Computed values

Sb substituting for Si (next to 3 C and 1 Si) in Ge3Si3C2 [R3m] (1 in 12) was studied in GFN1-xTB (tight binding), where its DOS within ~0.4 eV of EF equals 0.116 states/eV per atom.